DFT results

Crystal  Symmetry  Method  Polycrystalline transverse sound velocity [km/s]  Debye temperature Θ<sub>D</sub> from the average sound velocity [K]
Ba<sub>8</sub>Rh<sub>2</sub>AsP  P-1  PET-OMat-S (machine-learned potential)  1.611  145.1
Lu<sub>3</sub>Te<sub>2</sub>SeH<sub>3</sub>  R32  PET-OMAD-S (machine-learned potential)  2.068  266.3
Al<sub>2</sub>B<sub>2</sub>P<sub>3</sub>Sb  R3m  GGA-PBEsol  4.188  532.0
MgAgInSe2S  Cm  N12  1.841  209.0
CsLiTeBr2Cl4  C2  SevenNet-l3i5+D3(BJ) (machine-learned potential)  1.115  115.5
HfTiZr6Pd4  I4mm  HSE  2.513  311.6
NaMg<sub>2</sub>AlSe<sub>2</sub>S<sub>2</sub>  Fmm2  GGA-PBEsol  2.127  246.8
Sr<sub>3</sub>SSe<sub>2</sub>  Immm  GGA-PBEsol  2.661  286.5